Compound, Space group, System, Functional, Remark, Result
Sn2Si5Ge7, Imm2, Imm2 order with 29% unlike pairs, PET-OMAD-S (machine-learned potential), -, lowest optical-branch frequency at the BZ center (negative for an imaginary mode) 38.24 cm⁻¹
ReSSe, -, freestanding sheet, r2SCAN, doubtful, E_vac − EF 4.4 eV
Cr2Tl, #139, -, SevenNet-0 (machine-learned potential), -, K0 112 GPa
InAl3PAs3, #6, -, PBEsol, -, cell volume per atom 23 A^3/atom
MgGe3O4, #107, in the MgSn3O4 lattice, rev-vdW-DF2, -, computed energy gap 1.6 eV
Ta3NbV2N6, #150, +1.6% (0001) biaxial strain, PBEsol, -, strain perpendicular to the (0001) plane -0.686 %
MnCdTe2, #160, alternating spin-up and spin-down (0001) planes, PBE, -, largest local spin magnetic moment μ_spin 4.887 μB
GaVGe2, #186, -, PBE, -, cell volume per atom 19 A^3/atom
ordered Ge0.5Si0.5O2, #3, -, r2SCAN, -, ΔHf -2.4 eV/atom
Li2Pd4BiAsO8, #99, -, PBE, -, a-axis lattice constant 6.922 Å; c-axis lattice parameter 4.425 Å; D_calc 6.669 g/cm3; mean NN distance 2.000 Å
Sb2SeTe2, -, "freestanding sheet, biaxial strain ε∥ = -0.5%", PBE, -, "energy difference ΔE with respect to the unstrained lattice 0.417 meV/atom; average in-plane stress σ2D (+ tensile, − compressive) -0.402 N/m"
PdPt2, #164, in the PdNi2 lattice, PBEsol, without LO-TO splitting, maximum zone-center phonon frequency (no LO-TO splitting) 339 cm⁻¹
ordered InP0.875As0.125, #8, -, MS2, -, computed energy gap 0.9 eV
ZrSi3Ge4, #38, -, LAK, doubtful: it includes the strain energy of another functional's geometry, ΔHf 0.3 eV/atom
K4NCl, #187, -, rev-vdW-DF2, -, D_calc 2.098 g/cm3; mean NN distance 2.982 Å; a-axis lattice constant 5.035 Å; c-axis lattice parameter 7.421 Å; average first-shell bond length around the K site 3.166 Å
RuCrO4, #7, -, PBE+U, -, largest local spin magnetic moment μ_spin 2.870 μB